Computed values

GFN1-xTB (tight binding) run on ordered Ga0.75Al0.25P0.25As0.75 [R3m, No. 160] finished: frequency of the lowest Γ-point optical mode (negative values denote imaginary frequencies) = 41.02 1/cm
PET-OMAD-S (machine-learned potential) run on Pt2Cu5Ni [I4/mmm], +2% biaxial strain in the (100) plane, other dimensions held finished: frequency of the lowest Γ-point optical mode (negative values denote imaginary frequencies) = 54.28 1/cm
r2SCAN meta-GGA run on Ga6Ca [P4/mmm, No. 123], fixed SrGa6 cell finished: mean nearest-neighbour (NN) spacing = 2.602 Å, average Ca-site bond length (16 nearest neighbors) = 3.365 Å
HISS run on CaGe2O5 [P-1, No. 2], (100) biaxial strain, ε = -2% finished: computed electronic band gap = 6.30 eV
TASK run on HgSiF6 [R-3, No. 148], fixed HgGeF6 cell finished: computed electronic band gap = 4.77 eV
GGA-PBEsol run on Cd2RbBO3Br2 [R32, No. 155] finished: frequency of the lowest Γ-point optical mode (negative values denote imaginary frequencies) = 23.78 1/cm, ⟨ε∞⟩ = 2.727, zero-frequency electronic refractive index (directional average) = 1.651
DFT-LDA run on Pt3S2Se4 [Cm, No. 8] (remark: doubtful: it includes the strain energy of another functional's geometry) finished: E_form = -0.43 eV atom⁻¹
HSE06 hybrid DFT run on Ni3CoSi8 [Pm-3m, No. 221], uniaxial strain ∥ [110]: -2.25% finished: electronic DOS in a window of about ±0.4 eV centered on the Fermi energy = 0.105 states/eV per atom
optPBE-vdW run on AlAu3 [P4/mmm, No. 123] finished: frequency of the lowest Γ-point optical mode (negative values denote imaginary frequencies) = 10.87 1/cm
GGA-PBEsol run on SnInAu [Ima2, No. 46] finished: average volume per atom = 22.3 Å³ per atom
r2SCAN meta-GGA run on HfNb2V3N6 [P312] (remark: doubtful) finished: E_form = -1.22 eV atom⁻¹
HSE12 run on ordered HgS0.2Se0.2Te0.6 [R3m, No. 160] finished: computed electronic band gap = 0.00 eV
GGA-PBEsol run on K3LuNb2O8 [P-3m1] finished: frequency of the lowest Γ-point optical mode (negative values denote imaginary frequencies) = -27.35 1/cm, ⟨ε∞⟩ = 3.326, zero-frequency electronic refractive index (directional average) = 1.824, optical anisotropy Δn (ne − no) = 0.030
GGA-PBEsol run on BeO2 [Pa-3, No. 205] finished: total (electronic + ionic) dielectric constant = 13.9
DFT-LDA run on Ba4SbTe2Cl [I4/mmm, No. 139] (remark: doubtful) finished: me* = 0.32 mₑ
PET-MAD-S 1.6 (machine-learned potential) run on ordered Cd0.25Zn0.75O [R3m, No. 160] finished: stiffness matrix element C44 = 22.81 GPa, VRH Poisson's ratio = 0.392, polycrystalline P-wave velocity = 5.361 km/s, speed of sound (shear waves, polycrystal) = 2.256 km/s, Debye temperature from elastic wave velocities = 324.9 K
PET-OMAD-S (machine-learned potential) run on ZnSnBaSb2 [Cmc2_1, No. 36], at 3 gigapascals finished: average volume per atom = 27.7 Å³ per atom
GGA-PBEsol run on In2B6N5P3 [P3m1] finished: E_form = -0.07 eV atom⁻¹
HSE06 hybrid DFT run on RbSnGaF6 [P1] finished: computed electronic band gap = 5.65 eV
HSE06 hybrid DFT run on InBiV2O8 [I-4m2] finished: computed electronic band gap = 3.41 eV
HSE06 hybrid DFT run on Mo3Cr [Immm] finished: E_form = 0.32 eV atom⁻¹
AM05 run on LiCo2Si [Fm-3m] finished: electronic DOS in a window of about ±0.2 eV centered on the Fermi energy = 0.608 states/eV per atom, average Fermi velocity = 3.696 10⁵ m/s
r2SCAN meta-GGA run on AlGaNiAg [P4mm, No. 99] finished: volumetric mass density = 7.745 g/cc, mean nearest-neighbour (NN) spacing = 2.563 Å, a-axis length = 2.868 Å, lattice parameter c = 6.861 Å, average Ag-site bond length (14 nearest neighbors) = 2.939 Å
PET-OMAD-S (machine-learned potential) run on SnInPt2 [P4/mmm, No. 123] finished: K0 = 140 GPa
GGA-PBEsol run on InGa2AlAs4 [Pmm2] finished: average volume per atom = 24.0 Å³ per atom
HSE06 hybrid DFT run on CuLaS2 [P3m1, No. 156], under +2.25% shear between [0001] and [1-100] finished: computed minimum vertical band gap = 2.996 eV, energy difference ΔE with respect to the unstrained lattice = 0.708 meV atom⁻¹, tangential stress = 0.440 GPa
LAK run on ZnPbSn2S2Se2 [P2/m] finished: average volume per atom = 27.1 Å³ per atom
r2SCAN meta-GGA run on RbNaAuBi [Ama2] finished: frequency of the lowest Γ-point optical mode (negative values denote imaginary frequencies) = 27.63 1/cm
r2SCAN meta-GGA run on MoB3 [R-3m], +1.6% biaxial strain in the (0001) plane finished: a-axis length = 5.289 Å, lattice parameter c = 9.245 Å, volumetric mass density = 5.710 g/cc, mean nearest-neighbour (NN) spacing = 1.895 Å, minimum first-shell distance around B = 1.748 Å, d_max from B to its first coordination shell = 1.771 Å
RPA@r2SCAN run on CuNiPdSi [I-4m2, No. 119] finished: E_form = -0.32 eV atom⁻¹
PET-OMat-S (machine-learned potential) run on Al4NbZr [F-43m, No. 216], +1% biaxial strain in (001), no Poisson relaxation finished: energy difference ΔE with respect to the unstrained lattice = 3.038 meV atom⁻¹, mean biaxial stress (tension positive) = 2.852 GPa
r2SCAN meta-GGA run on Al6CuTi [Cmmm, No. 65] finished: electronic DOS in a window of about ±0.2 eV centered on the Fermi energy = 0.651 states/eV per atom